According to transition-state theory on r²SCAN+rVV10 (no better than guessing on published processes), the initial uptake of RuO4 after the inhibitor thiophene (100 Pa; a layer with a one-molecule gap in each cell wherever it stays) on clean TiN(100) vs. amorphous Si3N4 (4.3 NH2/nm², 4.3 NH/nm²) (at 10 Pa precursor) (remark: this method missed its lab check on sticking probabilities; first steps on ideal surfaces, not a film's selectivity; one patch of a glass that a learned potential made; the limits are for a further step that takes 1 s or no time; the slab has a lower form; this approach missed its lab check on selectivity) has a lower-bound estimate of the decadic logarithm of the uptake-rate ratio of TiN(100) to Si3N4 at 150 °C of 7.5, a lower-bound estimate of the decadic logarithm of the uptake-rate ratio of TiN(100) to Si3N4 at 250 °C of 6.9, a lower-bound estimate of the decadic logarithm of the uptake-rate ratio of TiN(100) to Si3N4 at 350 °C of 6.4, an upper limit of lg(R_TiN(100)/R_Si3N4) at T = 150 °C of 10.4, an upper limit of lg(R_TiN(100)/R_Si3N4) at T = 250 °C of 9.2 and an upper limit of lg(R_TiN(100)/R_Si3N4) at T = 350 °C of 8.4.